Calculated properties

Calculations on VPt5 (P4/mmm) with PET-OMat-S (machine-learned potential) yield a softest optical mode frequency at q = 0 (negative if unstable) of 46.87 cm-1.
Calculations on Co3Cu2Ni (C2/m, monoclinic) with SevenNet-0 (machine-learned potential) yield a softest optical mode frequency at q = 0 (negative if unstable) of 102.6 cm-1.
With PBEsol, we obtain for ordered Cd0.5Hg0.5Se0.5Te0.5 (Pmm2, orthorhombic) a softest optical mode frequency at q = 0 (negative if unstable) of 24.51 cm-1.
With PBEsol, we obtain for GaBPAs (R3m, rhombohedral) (+1.2% biaxial strain parallel to (0001)) a softest optical mode frequency at q = 0 (negative if unstable) of 97.47 cm-1.
With SevenNet-0 (machine-learned potential), we obtain for RePt3 (P63/mmc, hexagonal) a softest optical mode frequency at q = 0 (negative if unstable) of -38.73 cm-1.
With r2SCAN+D3(BJ), we obtain for C32H30O8S2 (P-1, triclinic) (pressure: 1.5 GPa) (remark: doubtful: the cell isn't fully relaxed) a softest optical mode frequency at q = 0 (negative if unstable) of 43.33 cm-1.
Calculations on TiPd2O6 (P-31m) with vdW-DF yield a softest optical mode frequency at q = 0 (negative if unstable) of 161.3 cm-1.
Calculations on Na2O8IBr (I-4m2) with PBEsol yield a softest optical mode frequency at q = 0 (negative if unstable) of -98.49 cm-1, a mean clamped-ion dielectric constant of 2.619 and a long-wavelength refractive index n∞ averaged over polarisation directions of 1.618.
Calculations on Ba2Au4CuGe3 (P-4m2, tetragonal) with PET-MAD-S 1.6 (machine-learned potential) yield a softest optical mode frequency at q = 0 (negative if unstable) of 32.21 cm-1.
With PET-OMat-S (machine-learned potential), we obtain for ordered CdS0.25Se0.25Te0.5 (C2/m, monoclinic) a softest optical mode frequency at q = 0 (negative if unstable) of -38.83 cm-1.
Calculations on Ru4Cu3Al3 (Cm, monoclinic) with PET-OMat-S (machine-learned potential) yield a softest optical mode frequency at q = 0 (negative if unstable) of 63.22 cm-1.
Calculations on Ti3Cr2C2N3 (R3m, rhombohedral) with MACE-MPA-0 (machine-learned potential) yield a softest optical mode frequency at q = 0 (negative if unstable) of 35.25 cm-1.
With r2SCAN, we obtain for ordered Si0.5Ge0.375Sn0.125 (Pmm2, orthorhombic) (+4.5% biaxial strain parallel to (010)) a softest optical mode frequency at q = 0 (negative if unstable) of 79.55 cm-1.
Calculations on Ti3Co2Au3 (P-62m, hexagonal) with EAM (force field) yield a softest optical mode frequency at q = 0 (negative if unstable) of 43.84 cm-1.
Calculations on SbSeO (I4/mmm) with PBEsol yield a softest optical mode frequency at q = 0 (negative if unstable) of -47.30 cm-1.
With PET-OMat-S (machine-learned potential), we obtain for Nb10Mo (C2/m) a softest optical mode frequency at q = 0 (negative if unstable) of 116.0 cm-1.
Calculations on C9H5N (P-1, triclinic) (pressure: 1 GPa) with rVV10 yield a softest optical mode frequency at q = 0 (negative if unstable) of 33.91 cm-1.
Calculations on C10H6O6 (C2/c, monoclinic) with rVV10 yield a softest optical mode frequency at q = 0 (negative if unstable) of 53.11 cm-1.
With MACE-MPA-0 (machine-learned potential), we obtain for TaNi7 (Fm-3m) a softest optical mode frequency at q = 0 (negative if unstable) of 73.75 cm-1.
Calculations on C14H9I (Pnma, orthorhombic) (pressure: 1.5 GPa) with HSE06+D3(BJ) yield a softest optical mode frequency at q = 0 (negative if unstable) of 22.47 cm-1.
Calculations on Pb2TiRuO6 (P4/mmm, tetragonal) with MACE-MPA-0 (machine-learned potential) yield a softest optical mode frequency at q = 0 (negative if unstable) of -100.8 cm-1.
Calculations on MgCd3Ti4Bi4 (Amm2) with PET-OMat-S (machine-learned potential) yield a softest optical mode frequency at q = 0 (negative if unstable) of 37.54 cm-1.
Calculations on Li4SrAs2 (R-3m, rhombohedral) with PET-MAD-S 1.6 (machine-learned potential) yield a softest optical mode frequency at q = 0 (negative if unstable) of 90.83 cm-1.
Calculations on Ba4Ti3O10 (I4/mmm, tetragonal) with MACE-MPA-0 (machine-learned potential) yield a softest optical mode frequency at q = 0 (negative if unstable) of -220.8 cm-1.